Simulation summary

face-centered cubic Ag(100) on rhombohedral NaInSe₂(10-14) by r2SCAN+rVV10 (remark: this method failed a lab check: work of separation) => work of separation 0.839 J/m²
P6/mmm ScB2(10-11) on P-3m1 CaCd2As2(0001) by r2SCAN+rVV10 (remark: this method failed a lab check: work of separation) => work of separation 1.43 J/m²
monoclinic ScAl₃N₄(010) [wurtzite (11-20)] on orthorhombic Ta₃N₅(110) by r2SCAN+rVV10 => work of separation 2.01 J/m², shortest distance across 1.98 Å, interface dipole -0.610 eV
cubic NbC(100) on hexagonal C(0001) by r2SCAN+rVV10 => work of separation 0.503 J/m², shortest distance across 3.21 Å, contact potential -0.630 eV
Fm-3m MgO(100) on Cmc21 Al4CO4(010) by r2SCAN+rVV10 => work of separation 0.718 J/m², shortest distance across 1.89 Å, interface dipole -1.44 eV
monoclinic Ag₂SiS₃(001) on hexagonal InGaO₃(10-12) by r2SCAN+rVV10 => work of separation 0.457 J/m², shortest distance across 2.17 Å, interface dipole -0.250 eV
cubic BaZrO₃(110) on orthorhombic MgB₇(010) by r2SCAN+rVV10 => work of separation 2.23 J/m², shortest distance across 1.46 Å, interface dipole -0.903 eV
Pm-3m PrMg(100) on F-43m BeSe(110) by r2SCAN+rVV10 (remark: this method failed a lab check: work of separation) => work of separation 0.978 J/m²
tetragonal LaCuOS(101) on orthorhombic Ca₂Ge(001) by r2SCAN+rVV10 => work of separation 1.16 J/m², shortest distance across 2.23 Å, interface dipole 0.720 eV
tetragonal ZnF₂(110) on cubic CdTe(100), lattice match 2 by r2SCAN+rVV10 => work of separation 0.646 J/m², shortest distance across 2.30 Å, interface dipole 0.0122 eV
F-43m SiC(110) on F-43m GaSb(110) by r2SCAN+rVV10 => work of separation 1.89 J/m², shortest distance across 2.03 Å, interface dipole 0.741 eV
P213 RhSi(100) on Fd-3m LaNi2(100) by r2SCAN+rVV10 => work of separation 2.96 J/m², shortest distance across 2.22 Å, contact potential 1.16 eV
cubic ZnS(110) on tetragonal BaSrTi₂O₆(110) [perovskite (100)], lattice match 2 by r2SCAN+rVV10 => work of separation 0.593 J/m², shortest distance across 2.04 Å, interface dipole 1.18 eV
cubic CdSe(110) on tetragonal Cu₂ZnGeS₄(110) by r2SCAN+rVV10 => work of separation 0.692 J/m², shortest distance across 2.31 Å, interface dipole -0.0471 eV
cubic PbTe(111) on rhombohedral Al₂O₃(0001) by r2SCAN+rVV10 => work of separation 0.984 J/m², shortest distance across 2.46 Å, interface dipole -0.635 eV
Immm CsS(011) on Pnnm CaBr2(110) by r2SCAN+rVV10 => work of separation 0.145 J/m², shortest distance across 3.57 Å, interface dipole -0.275 eV
tetragonal Ga₂AsP(112) [zincblende (110)] on half-Heusler ZrCoBi(110) by r2SCAN+rVV10 => work of separation 1.55 J/m², shortest distance across 2.34 Å, interface dipole 0.858 eV
tetragonal HfH₂(101) on tetragonal Sn(101), lattice match 4 by r2SCAN+rVV10 => work of separation 1.77 J/m², shortest distance across 2.79 Å, contact potential -0.382 eV
hexagonal LaGa₂(0001) on tetragonal Pd₄S(001) by r2SCAN+rVV10 => work of separation 3.65 J/m², shortest distance across 2.42 Å, contact potential -0.381 eV
chalcopyrite AgInTe₂(110) on hexagonal MoTe₂(0001) by r2SCAN+rVV10 => work of separation 0.211 J/m², shortest distance across 3.59 Å, interface dipole 0.00692 eV
hexagonal Ti(10-10) on ZrSi2-type HfGe₂(001) by r2SCAN+rVV10 => work of separation 3.62 J/m², shortest distance across 2.49 Å, contact potential -0.287 eV
P63/mmc Tb(10-11) on P63mc CdSe(10-10) by r2SCAN+rVV10 (remark: this method failed a lab check: work of separation) => work of separation 2.30 J/m²
tetragonal CuBSe₂(110) on cubic SrO(100) by r2SCAN+rVV10 => work of separation 0.306 J/m², shortest distance across 3.10 Å, interface dipole 0.428 eV
tetragonal Mo₂B(001) on L12 CuAu₃(110), lattice match 3 by r2SCAN+rVV10 => work of separation 3.77 J/m², shortest distance across 2.65 Å, contact potential -0.115 eV